Simulation summary

Compound & Space group & Theory & Theoretical bandgap energy [eV] \\
\hline
orthorhombic Ti-Ta-Ni-Al compound TiTaNi$_2$Al$_4$ & #25 & HSE03+SOC & 0.00 \\